Calculated properties

Calculations on ordered Sn$_{0.5}$Si$_{0.5}$O$_2$ (C2) (-1.2% isotropic strain within the (010) plane) with HSE06@PBE yield a theoretical direct gap E$_g$,dir of 4.202 eV.
Calculations on PbHgSTe (P3m1) with HSE06 hybrid DFT yield a theoretical direct gap E$_g$,dir of 0.737 eV.
With revTPSS, we obtain for ordered Hf$_{0.5}$Zr$_{0.25}$Ti$_{0.25}$O$_2$ (I-42m) a theoretical direct gap E$_g$,dir of 3.559 eV.
With DFT-LDA, we obtain for a two-dimensional (2D) nanosheet of BiSbSe$_3$ a theoretical direct gap E$_g$,dir of 1.016 eV.
With optB88-vdW, we obtain for ordered Sn$_{0.75}$Ge$_{0.25}$Se (Pm) (+1% isotropic strain within the (001) plane) a theoretical direct gap E$_g$,dir of 0.943 eV.
With HSE06@PBE, we obtain for γ-phosphorus(V) nitride (biaxially strained by -3.6% in the (001) plane, cell otherwise fixed) a theoretical direct gap E$_g$,dir of 4.510 eV.
Calculations on BiScO$_3$ (bismuth scandium oxide) (R3m) (external pressure of 5 GPa) with r2SCAN meta-GGA yield a theoretical direct gap E$_g$,dir of 3.836 eV.
With HSEsol, we obtain for ordered Hf$_{0.25}$Zr$_{0.25}$Ti$_{0.5}$O$_2$ (P-4m2) (-2.4% isotropic strain within the (110) plane) a theoretical direct gap E$_g$,dir of 3.736 eV.